Calculated properties

* Cs3KAu6S5 (P31m): r2SCAN+rVV10 EFG Vzz (Au) -55.3 ×10²¹ V/m², asymmetry parameter of the electric field gradient at Au 0.11, modulus of the gold nuclear quadrupole coupling e²Qq/h 731 MHz, maximum gold nuclear quadrupole resonance (NQR) frequency 366 MHz
* Y3Au2Zn9 (Immm): DFT-r2SCAN EFG Vzz (Au) -15.1 ×10²¹ V/m², asymmetry parameter of the electric field gradient at Au 0.97, modulus of the gold nuclear quadrupole coupling e²Qq/h 200 MHz, maximum gold nuclear quadrupole resonance (NQR) frequency 115 MHz
* NiIrSb (P4/nmm): DFT-r2SCAN EFG Vzz (Ir) -7.10 ×10²¹ V/m², asymmetry parameter of the electric field gradient at Ir 0.00
* HfRhAu (P4/nmm): DFT-r2SCAN EFG Vzz (Au) -19.4 ×10²¹ V/m², asymmetry parameter of the electric field gradient at Au 0.00, modulus of the gold nuclear quadrupole coupling e²Qq/h 257 MHz, maximum gold nuclear quadrupole resonance (NQR) frequency 128 MHz
* Ba4Mg3Au (P4/mmm): DFT-r2SCAN EFG Vzz (Au) -7.32 ×10²¹ V/m², asymmetry parameter of the electric field gradient at Au 0.00, modulus of the gold nuclear quadrupole coupling e²Qq/h 96.8 MHz, maximum gold nuclear quadrupole resonance (NQR) frequency 48.4 MHz
* Ni5PtZn2 (Cmmm): DFT-r2SCAN EFG Vzz (Pt) -13.3 ×10²¹ V/m², asymmetry parameter of the electric field gradient at Pt 0.55
* Sr2AuAl7 (P4mm): DFT-r2SCAN EFG Vzz (Au) -15.3 ×10²¹ V/m², asymmetry parameter of the electric field gradient at Au 0.00, modulus of the gold nuclear quadrupole coupling e²Qq/h 202 MHz, maximum gold nuclear quadrupole resonance (NQR) frequency 101 MHz
* Ba3Ir4Si16 (I4/mmm): DFT-r2SCAN EFG Vzz (Ir) -9.60 ×10²¹ V/m², asymmetry parameter of the electric field gradient at Ir 0.34, modulus of the iridium nuclear quadrupole coupling e²Qq/h 189 MHz, maximum iridium nuclear quadrupole resonance (NQR) frequency 96.4 MHz
* Ni2IrGa3 (P4/mmm): DFT-r2SCAN EFG Vzz (Ir) 4.66 ×10²¹ V/m², asymmetry parameter of the electric field gradient at Ir 0.00
* IrPtGa2 (P4/mmm): DFT-r2SCAN EFG Vzz (Ir) 16.5 ×10²¹ V/m², asymmetry parameter of the electric field gradient at Ir 0.00, modulus of the iridium nuclear quadrupole coupling e²Qq/h 326 MHz, maximum iridium nuclear quadrupole resonance (NQR) frequency 163 MHz, EFG Vzz (Pt) 10.5 ×10²¹ V/m², asymmetry parameter of the electric field gradient at Pt 0.00
* TlHgFeF6 (P-31c): r2SCAN+U EFG Vzz (Hg) 13.4 ×10²¹ V/m², asymmetry parameter of the electric field gradient at Hg 0.00, modulus of the mercury nuclear quadrupole coupling e²Qq/h 126 MHz, maximum mercury nuclear quadrupole resonance (NQR) frequency 62.9 MHz
* Mn2RhAu (Pmmm): DFT-r2SCAN EFG Vzz (Au) -16.4 ×10²¹ V/m², asymmetry parameter of the electric field gradient at Au 0.56, modulus of the gold nuclear quadrupole coupling e²Qq/h 217 MHz, maximum gold nuclear quadrupole resonance (NQR) frequency 114 MHz
* Ag2HgGeTe2S2 (C2): r2SCAN+rVV10 EFG Vzz (Hg) 20.4 ×10²¹ V/m², asymmetry parameter of the electric field gradient at Hg 0.76, modulus of the mercury nuclear quadrupole coupling e²Qq/h 191 MHz, maximum mercury nuclear quadrupole resonance (NQR) frequency 104 MHz
* IrAgZn2 (P4/mmm): DFT-r2SCAN EFG Vzz (Ir) 17.9 ×10²¹ V/m², asymmetry parameter of the electric field gradient at Ir 0.00, modulus of the iridium nuclear quadrupole coupling e²Qq/h 353 MHz, maximum iridium nuclear quadrupole resonance (NQR) frequency 177 MHz
* Ti2MnPt (P4/mmm): DFT-r2SCAN EFG Vzz (Pt) 14.2 ×10²¹ V/m², asymmetry parameter of the electric field gradient at Pt 0.00
* Sc2Pt6B (R-3m): DFT-r2SCAN EFG Vzz (Pt) -10.6 ×10²¹ V/m², asymmetry parameter of the electric field gradient at Pt 0.49
* RbAuI2 (R-3m): r2SCAN+rVV10 EFG Vzz (Au) -38.9 ×10²¹ V/m², asymmetry parameter of the electric field gradient at Au 0.00
* Ba8Pt2AuIn (P2/m): DFT-r2SCAN EFG Vzz (Pt) -6.39 ×10²¹ V/m², asymmetry parameter of the electric field gradient at Pt 0.18, EFG Vzz (Au) -14.0 ×10²¹ V/m², asymmetry parameter of the electric field gradient at Au 0.70, modulus of the gold nuclear quadrupole coupling e²Qq/h 186 MHz, maximum gold nuclear quadrupole resonance (NQR) frequency 100 MHz
* RhIr (R-3m): DFT-r2SCAN EFG Vzz (Rh) -0.10 ×10²¹ V/m², EFG Vzz (Ir) 3.22 ×10²¹ V/m², asymmetry parameter of the electric field gradient at Ir 0.00, modulus of the iridium nuclear quadrupole coupling e²Qq/h 63.4 MHz, maximum iridium nuclear quadrupole resonance (NQR) frequency 31.7 MHz
* BaPtAgSb2 (P4/nmm): r2SCAN+rVV10 EFG Vzz (Pt) -9.56 ×10²¹ V/m², asymmetry parameter of the electric field gradient at Pt 0.00
* PtCu2Au2 (Cmmm): DFT-r2SCAN EFG Vzz (Pt) 7.67 ×10²¹ V/m², asymmetry parameter of the electric field gradient at Pt 0.06
* AgHgSeCl (Pbam): r2SCAN+rVV10 EFG Vzz (Hg) -57.5 ×10²¹ V/m², asymmetry parameter of the electric field gradient at Hg 0.07, modulus of the mercury nuclear quadrupole coupling e²Qq/h 538 MHz, maximum mercury nuclear quadrupole resonance (NQR) frequency 269 MHz
* Ir2VAl (P4/mmm): DFT-r2SCAN EFG Vzz (Ir) 15.9 ×10²¹ V/m², asymmetry parameter of the electric field gradient at Ir 0.01, modulus of the iridium nuclear quadrupole coupling e²Qq/h 313 MHz, maximum iridium nuclear quadrupole resonance (NQR) frequency 156 MHz
* Sc3IrAu2 (P4/mmm): DFT-r2SCAN EFG Vzz (Ir) -3.95 ×10²¹ V/m², asymmetry parameter of the electric field gradient at Ir 0.00, modulus of the iridium nuclear quadrupole coupling e²Qq/h 77.9 MHz, maximum iridium nuclear quadrupole resonance (NQR) frequency 38.9 MHz, EFG Vzz (Au) -0.93 ×10²¹ V/m², asymmetry parameter of the electric field gradient at Au 0.00
* TaFe5Pt6 (Cmmm): DFT-r2SCAN EFG Vzz (Ta) -5.83 ×10²¹ V/m², asymmetry parameter of the electric field gradient at Ta 0.38, modulus of the tantalum nuclear quadrupole coupling e²Qq/h 447 MHz, maximum tantalum nuclear quadrupole resonance (NQR) frequency 94.3 MHz
* RbYAuTe3 (Cmcm): r2SCAN+rVV10 EFG Vzz (Au) -8.44 ×10²¹ V/m², asymmetry parameter of the electric field gradient at Au 0.79, modulus of the gold nuclear quadrupole coupling e²Qq/h 112 MHz, maximum gold nuclear quadrupole resonance (NQR) frequency 61.4 MHz
* Zr2Pt2Ga (C2/c): DFT-r2SCAN EFG Vzz (Pt) 24.8 ×10²¹ V/m², asymmetry parameter of the electric field gradient at Pt 0.21
* La4Ru2Au (Cc): DFT-r2SCAN EFG Vzz (Au) 31.8 ×10²¹ V/m², asymmetry parameter of the electric field gradient at Au 0.83, modulus of the gold nuclear quadrupole coupling e²Qq/h 420 MHz, maximum gold nuclear quadrupole resonance (NQR) frequency 233 MHz
* BaAu2F8 (I-4): DFT-r2SCAN EFG Vzz (Au) -16.9 ×10²¹ V/m², asymmetry parameter of the electric field gradient at Au 0.16, modulus of the gold nuclear quadrupole coupling e²Qq/h 224 MHz, maximum gold nuclear quadrupole resonance (NQR) frequency 113 MHz
* Ni2AuGe4 (R-3m): DFT-r2SCAN EFG Vzz (Au) -24.7 ×10²¹ V/m², asymmetry parameter of the electric field gradient at Au 0.00, modulus of the gold nuclear quadrupole coupling e²Qq/h 327 MHz, maximum gold nuclear quadrupole resonance (NQR) frequency 163 MHz
* Sn3IrS8 (C2/m): r2SCAN+rVV10 EFG Vzz (Ir) 7.38 ×10²¹ V/m², asymmetry parameter of the electric field gradient at Ir 0.42, modulus of the iridium nuclear quadrupole coupling e²Qq/h 146 MHz, maximum iridium nuclear quadrupole resonance (NQR) frequency 74.9 MHz
* Mn2PdAu2 (C2/m): DFT-r2SCAN EFG Vzz (Au) -10.2 ×10²¹ V/m², asymmetry parameter of the electric field gradient at Au 0.07, modulus of the gold nuclear quadrupole coupling e²Qq/h 135 MHz, maximum gold nuclear quadrupole resonance (NQR) frequency 67.4 MHz